DFT-HSE06 predicts that CdSiF6 [Fm-3m] has a ΔHf of -2.96 eV/atom.

DFT-PBEsol predicts that AlB4Sb5 [R3m] has a ΔHf of 0.38 eV/atom.

DFT-HSE06 gives BCo2 [I4/mcm] a ΔHf of -0.11 eV/atom.

DFT (LDA) gives MnNi5 [Cmmm] (remark: doubtful: it includes the strain energy of another functional's geometry) a ΔHf of -0.04 eV/atom.

PET-OMAD-S (machine-learned potential) gives Cd3S4Sn [P4/mmm] a ΔHf of -0.52 eV/atom.

r²SCAN-L predicts that Ga5AlSb6 [P31m] (remark: doubtful: it includes the strain energy of another functional's geometry) has a ΔHf of -0.22 eV/atom.

DFT-r2SCAN predicts that Hf2PdRu [Fm-3m] has a ΔHf of -0.69 eV/atom.

PET-MAD-S 1.6 (machine-learned potential) gives BaCaMgTe3 [Cmcm] a ΔHf of -1.70 eV/atom.

optB86b-vdW predicts that InNiVBr6 [P312] (remark: not the ground state; doubtful: it includes the strain energy of another functional's geometry) has a ΔHf of -0.89 eV/atom.

WC predicts that LiHfPdGa [F-43m] has a ΔHf of -0.62 eV/atom.

PET-MAD-S 1.6 (machine-learned potential) gives Al3InSc6Zn2 [I4mm] a ΔHf of -0.48 eV/atom.

rev-vdW-DF2 gives HfIr2Sc [Cmmm] a ΔHf of -0.99 eV/atom.

TM gives In2MgN4Zr [I-42m] a ΔHf of -0.61 eV/atom.

DFT (LDA) predicts that MnO4Zn3 [P-43m] has a ΔHf of -1.58 eV/atom.

DFT-PBEsol predicts that PbTe3 [P4/mmm] has a ΔHf of -0.14 eV/atom.

DFT-r2SCAN predicts that Hg4S3Te [Cm] has a ΔHf of -0.19 eV/atom.

r²SCAN-L predicts that IrPtCu [P4/nmm] has a ΔHf of -0.04 eV/atom.

PET-OMat-S (machine-learned potential) predicts that Co2Si3V [P-4m2] has a ΔHf of -0.46 eV/atom.

rVV10 gives S6Sn3Te2Ti [P3m1] a ΔHf of -0.55 eV/atom.

DFT-PBEsol gives AuCu4 [I4/m] a ΔHf of -0.02 eV/atom.

DFT-r2SCAN gives Cu2MgSr [R3m] a ΔHf of -0.01 eV/atom.

DFT-PBEsol predicts that SrPtZn2Si [I4mm] has a ΔHf of -0.55 eV/atom.

DFT (LDA) predicts that BaInPt2 [R-3m] has a ΔHf of -0.64 eV/atom.

PET-OMAD-S (machine-learned potential) predicts that N6Sc5Y [P-3m1] has a ΔHf of -2.04 eV/atom.